Calculated properties

crystal, symmetry, case, method, result
tetragonal Ta₂SiC, P4/mmm, -, optB88-vdW, density of states within about 0.4 eV of the Fermi energy 0.458 states/eV per atom
trigonal ordered Cd₀.₅Zn₀.₅O, P3m1, "neutral vacancy on the Cd sublattice (site 2 of 3), supercell of 36 atoms", PBEsol, average outward displacement of the defect's nearest neighbors 0.113 Å; largest host-atom relaxation distance 0.180 Å